r2SCAN+rVV10//rev-vdW-DF2 run on CH3C(O)2CHC(CH2)O* + O* → CH3C(O)2CC(CH2)O* + OH* on Mo(111) (remark: the same calculation in rev-vdW-DF2 missed its lab check) finished: energy barrier measured from the isolated adsorbed reactants = 1.68 eV